First-principles data

When triclinic Fe₃F₁₀ in P1̄ is calculated with DFT (PBE), the enthalpy of formation is -2.08 eV per atom. When cubic ScNi₄Au in F4̄3m is calculated with DFT (r2SCAN), the enthalpy of formation is -0.38 eV per atom. When CsBr2F in P21/m is calculated with r2SCAN+rVV10, the enthalpy of formation is -1.49 eV per atom. When Cu2WO5 in P-1 is calculated with DFT (r2SCAN), the enthalpy of formation is -1.48 eV per atom. When orthorhombic CsNaSnSeS in Pnma is calculated with r2SCAN+rVV10, the enthalpy of formation is -1.07 eV per atom. We ran DFT (PBE) on monoclinic Cu₅Sn₂Te₇ in C2 and found that its enthalpy of formation is -0.14 eV per atom. When Li2CoF5 in C2/c is calculated with r2SCAN+U, the enthalpy of formation is -2.68 eV per atom. When cubic Ca₃Al in Fm3̄m is calculated with DFT (PBE), the enthalpy of formation is -0.05 eV per atom. When orthorhombic Na₂Li₂SnO₄ in Cmcm is calculated with DFT (r2SCAN), the enthalpy of formation is -1.83 eV per atom. We ran r2SCAN+rVV10 on CrTe3 in R-3 and found that its enthalpy of formation is -0.10 eV per atom. We ran r2SCAN+U on monoclinic CuZnFe₄O₈ in Cm and found that its enthalpy of formation is -1.53 eV per atom. When orthorhombic Cs₂ZrO₃ in Cmcm is calculated with r2SCAN+rVV10, the enthalpy of formation is -2.73 eV per atom. Measurements on BiOBr (P4/nmm) find a formation enthalpy of -297 kJ/mol. When tetragonal BiOBr in P4/nmm is calculated with r2SCAN+rVV10, the enthalpy of formation is -1.29 eV per atom. We ran DFT (PBE) on hexagonal CsNiCl₃ in P6₃/mmc and found that its enthalpy of formation is -1.26 eV per atom. When NaAu2P in P4/nmm is calculated with HSEsol, the enthalpy of formation is -0.32 eV per atom. We ran DFT (PBE) on tetragonal Rb₃NbSe₄ in P4̄2₁c and found that its enthalpy of formation is -1.12 eV per atom. We ran DFT (r2SCAN) on monoclinic GdYAl₂O₆ in P2₁/m and found that its enthalpy of formation is -3.61 eV per atom. We ran DFT (r2SCAN) on orthorhombic NiTeO₃ in Pnma and found that its enthalpy of formation is -1.09 eV per atom. In the lab, Lu2O3 (C-type (bcc), Ia-3) shows a formation enthalpy of -1879 kJ/mol (298.15 K). When rhombohedral Lu₂O₃ in R3̄c is calculated with DFT (r2SCAN), the enthalpy of formation is -3.82 eV per atom. When YMn4Fe4Ga4 in I4/mmm is calculated with DFT (PBE), the enthalpy of formation is -0.12 eV per atom. When tetragonal Hg₂GeSe₄ in I4̄ is calculated with HSEsol, the enthalpy of formation is -0.33 eV per atom. We ran DFT (r2SCAN) on triclinic AgYW₂O₈ in P1̄ and found that its enthalpy of formation is -2.42 eV per atom. When tetragonal AgAuF₄ in P4/mcc is calculated with DFT (r2SCAN), the enthalpy of formation is -1.24 eV per atom. When triclinic PI₅Cl₃ in P1̄ is calculated with r2SCAN+D4, the enthalpy of formation is -0.35 eV per atom. We ran r2SCAN+rVV10 on trigonal PbCeCl₆ in P3̄1c and found that its enthalpy of formation is -1.94 eV per atom. When triclinic Na₈Ta₂S₉ in P1̄ (nonmagnetic calculation) is calculated with DFT (r2SCAN), the enthalpy of formation is -1.32 eV per atom. We ran DFT (r2SCAN) on orthorhombic Mg₁₃Ni₄Sn in Immm and found that its enthalpy of formation is -0.08 eV per atom. We ran DFT (r2SCAN) on tetragonal BaLaTi₂O₅ in P4/mmm and found that its enthalpy of formation is -3.26 eV per atom. When Cu4B12S7 in F4132 is calculated with r2SCANh, the enthalpy of formation is -0.23 eV per atom. When K2MnPdCl6 in P21/c is calculated with r2SCAN+U, the enthalpy of formation is -1.55 eV per atom. We ran DFT (r2SCAN) on Li3NbO4 in P3121 and found that its enthalpy of formation is -2.61 eV per atom. We ran DFT (r2SCAN) on CsC2N3 in Imm2 and found that its enthalpy of formation is -0.10 eV per atom.